Calculated properties

crystal; symmetry; case; functional; remark; result
ScPd7Ge2; I4/mmm; -; optPBE-vdW; -; DOS within ~0.2 eV of EF 0.332 states/eV per atom
NiSe; P42/mnm; -; N12-SX; -; DOS within ~0.2 eV of EF 0.446 states/eV per atom
PdCo2Fe3; P4/mmm; -; r²SCAN; -; "DOS within ~0.2 eV of EF 0.424 states/eV per atom; near-EF spin polarization -42.28 %; largest local spin magnetic moment μ_spin 3.209 Bohr magnetons"
In4PdPt2 (10-11); R-3m; 3.6 Å film; LDA; doubtful: the k-mesh, or the interpolation on it, may be too coarse; DOS within ~0.2 eV of EF 0.442 states/eV per atom
In5Ag12Au2; -; thin (100)-oriented layer, about 13 Å thick (on the ordered crystal's own axes), with Pd for the outermost In; GGA-PBEsol; -; DOS within ~0.2 eV of EF 0.293 states/eV per atom
Ti6BP2 (10-10); P-62m; 22.6 Å film; BLYP; -; DOS within ~0.2 eV of EF 0.711 states/eV per atom
Nb2IrS6; C2/m; sheet, 2 layers; vdW-DF; -; DOS within ~0.2 eV of EF 0.172 states/eV per atom
La2YRhPd2Sn3; Amm2; (010) surface, 6.5 Å film; HSE; -; DOS within ~0.2 eV of EF 0.488 states/eV per atom
Au3Pt (110); Pmmm; 4.6 Å film; TM; -; DOS within ~0.2 eV of EF 0.700 states/eV per atom
Rh2Cr; Cmcm; -; r2SCAN+rVV10; -; DOS within ~0.2 eV of EF 0.839 states/eV per atom
RhV; P2/m; -; mBEEF; -; DOS within ~0.2 eV of EF 0.700 states/eV per atom
MnV2Ti; Immm; -; HSE; -; "DOS within ~0.2 eV of EF 0.687 states/eV per atom; average Fermi velocity 3.869 10⁵ m/s"
Ni2Cu; I41/amd; (001) surface, 20.9 Å film; HISS; -; "DOS within ~0.2 eV of EF 0.186 states/eV per atom; near-EF spin polarization 21.28 %; largest local spin magnetic moment μ_spin 0.956 Bohr magnetons"
Ta5Ti (001); P2_1/m; 16.0 Å film; HISS; -; DOS within ~0.2 eV of EF 1.019 states/eV per atom
Sc5SeS5; P-1; (010) surface, 16.4 Å film; r2SCAN+SOC; -; DOS within ~0.2 eV of EF 0.362 states/eV per atom
Sn3Au3CuIn2 (11-20); P3m1; 9.2 Å film; N12; doubtful; DOS within ~0.2 eV of EF 0.337 states/eV per atom